Simulation summary

## titanium monosilicide (#65)
PBEsol results
unit cell dimension a: 3.621 angstrom
unit-cell parameter b: 4.112 angstrom
cell parameter along the c axis: 3.791 angstrom
density ρ: 4.469 g/cc
average nearest-neighbor distance ⟨d_NN⟩: 2.621 angstrom
minimum nearest-neighbour distance: 2.621 angstrom
measured: TiSi (orthorhombic, Pnma): density = 4.34 g/cm³ (printed as specific gravity)

## Fe3Pt, (111)-oriented film, approximately 9 Å thick, with Mn on the outermost Fe sites
PBE results
work function Φ: 4.58 eV

## C3Si5 (#38)
PBEsol results
atomic volume: 12.4 Å3/atom

## Li4Cl3Br (#166)
PBEsol results
Debye characteristic temperature from elastic data: 388.0 K

## Pb2ZrSnO6 (#225)
PBE results
density ρ: 8.343 g/cc
average nearest-neighbor distance ⟨d_NN⟩: 2.243 angstrom
unit cell dimension a: 8.308 angstrom
mean bond length at the Pb site for 12-fold coordination: 2.937 angstrom

## AlBN2 (P3m1), (11-20) surface, 7.1 Å film
LDA results
IP: 5.26 eV

## HfZrSi2, (001)-oriented film, thickness ≈ 12 Å, indices referred to the ordered cell, Ti substituted for the outermost Zr
r2SCAN results
theoretical band gap E_g: 0.00 eV

## TiMoGeSi3 (#5), (100) slab, 6.2 Å slab
PET-OMat-S (machine-learned potential) results
specific surface energy: 1.77 J/m²

## titanium(IV) oxide (#62), (001) slab, 18.1 Å slab
PBEsol results
average nearest-neighbor distance ⟨d_NN⟩: 1.832 angstrom
slab thickness d between the centres of the outermost atoms: 16.78 angstrom
minimum nearest-neighbour distance: 1.774 angstrom

## BaCd2CTe (#156), Sb at the Te position, 1 out of 6
SevenNet-0+D3(BJ) (machine-learned potential) results
substitution energy: 1.05 eV

## titanium (#225), Ta substitutional, 1 out of 27
AM05 results
D(E) averaged from about 0.4 eV below to about 0.4 eV above E_F: 1.692 states/eV per atom

## As4S3Se3 (#8)
PBE+D3(BJ) results
theoretical min. direct gap: 0.933 eV

## HfSn2 (P6222), (0001) surface, 10.3 Å film
PBE results
work function Φ: 3.99 eV

## L12 FeNi3, (111) slab, 8.1 Å slab
PBE results
net magnetization: 1.20 μ_B/atom

## BiSbTa2Se8, sheet
rev-vdW-DF2 results
work function Φ: 5.68 eV

## Fe3CoPtNi (#38)
EAM (force field) results
atomic volume: 11.6 Å3/atom

## beta-plumbous oxide, two-dimensional structure, number of layers: 2
rev-vdW-DF2 results
IP: 4.90 eV

## In3Al2P4As (#160)
LDA results
reciprocal of the direction-averaged inverse hole effective mass: 0.192 m0
G_VRH: 36.41 GPa
Hill Young's modulus E_H: 93.98 GPa
elastic stiffness c11: 130.3 GPa
elastic stiffness c12: 50.16 GPa

## ScInO3 (R-3), (0001) surface, 19.1 Å film
SevenNet-l3i5 (machine-learned potential) results
specific surface energy: 0.99 J/m²

## Hg3BiSbS2Cl8 (#8)
SevenNet-l3i5+D3(BJ) (machine-learned potential) results
polycrystalline shear wave velocity: 1.330 km/s
Debye characteristic temperature from elastic data: 149.2 K

## SnGeSi4 (Cm)
r2SCAN results
mean bond length at the Ge site for 4-fold coordination: 2.469 angstrom

## Na2TaNbO6 (#5), Hg at the Na position (site 2 of 2), with 16.7% mercury
PBE results
cell spin magnetic moment: 1 μB
highest spin moment of any atom: 0.330 μB

## Zr2CSe (R-3m), Hf substituting for Zr, 1 in 14
PBE results
substitution energy: 0.01 eV

## Na7LiB4O10 (#1)
PBE0@PBE results
theoretical band gap E_g: 6.15 eV

## AuCuAl4 (#67), (110) slab, 11.0 Å slab
r2SCAN results
remark: doubtful
total density of states (TDOS) at E_F: 0.264 states/eV per atom

## Ta3TiC4 (P4/mmm), neutral Ta vacancy (site 2 of 2), 32-atom cell
RPBE results
D(E) averaged from about 0.4 eV below to about 0.4 eV above E_F: 0.277 states/eV per atom

## HfSnSe4, two-dimensional structure
PBEsol results
D(E) averaged from about 0.4 eV below to about 0.4 eV above E_F: 0.224 states/eV per atom

## NiSi3P4 (#121), neutral F in an interstitial position, calculated in a cell of 32 atoms
LDA results
theoretical gap between the highest occupied and lowest unoccupied levels: 0.000 eV

## WMoSe3Te (#156), neutral W vacancy (next to 6 Se), 36-site supercell, all Δμ = 0 relative to the elemental phases
PBE results
remark: doubtful: it includes the strain energy of another functional's geometry
defect formation enthalpy ΔH_f: 4.49 eV

## SnSiO4 (F222)
PBEsol results
remark: doubtful: it includes the strain energy of another functional's geometry
formation energy per atom: -2.02 eV/atom

## Si3CGe2 (#156)
MACE-MPA-0 (machine-learned potential) results
formation energy per atom: 0.31 eV/atom

## InGaAlAs3 (#8), (010) slab, 8.3 Å slab
HSE06@PBE results
electron affinity: 3.61 eV